First-principles data

Formula & Symmetry & Case & Functional & Result & expt. \\
\hline
vanadium dioxyfluoride (VO2F) & Cc, monoclinic & - & r2SCAN+rVV10 & heat of formation -2.62 eV per atom & - \\
Ta7Si5As6S & P-4m2 & - & DFT (LDA) & modulus of elasticity in shear 113 GPa; tensile modulus 282 GPa & - \\
calcium silicon nitride (CaSiN2) & P2_12_12_1, orthorhombic & - & DFT (r2SCAN) & ion-clamped dielectric constant (r²SCAN) 4.49 & - \\
BaPbTeIF & P4/nmm & interstitial H & r2SCAN, against HSE06's band edges & donor ionization energy 0.87 eV; defect acceptor level above the valence band edge 0.80 eV; depth of the deepest CTL from the closest band edge 0.80 eV; formation energy of H_i⁺ at the VBM 1.19 eV & - \\
NaNbN2 & R3 & - & hybrid DFT (HSE06) & calculated energy band gap 3.29 eV & - \\
ordered In0.2Ga0.8As & P2_1, monoclinic & - & hybrid DFT (HSE06) & calculated Eg (direct) 1.20 eV & In0.2Ga0.8As (alloy, F-43m): band gap 1.13 eV (film, 300 K, direct; epitaxial single crystal on (100) GaAs, n = 1e17-1e18 cm-3, electroreflectance) \\
ZnLaCsTe3 & Cmcm, orthorhombic & Na incorporated on the Zn sublattice & the study of a defect (r2SCAN, against HSE06's band edges, with one trapped carrier's self-interaction removed) & defect formation energy at mid-gap under the most favorable growth conditions 0.09 eV & - \\
Zn2SrN2 & P-3m1, trigonal & light: sun, lifetime: 1, gap: HSE06, bands: semilocal & a photovoltaic cell's simulation (drift-diffusion, with HSE06's gap and AMSET on r2SCAN's bands) & solar-to-electric conversion efficiency 18.6 %; open-circuit voltage under solar illumination 0.98 V; short-circuit current per unit incident power under solar illumination 234 mA/W; fill factor under solar illumination 81 % & - \\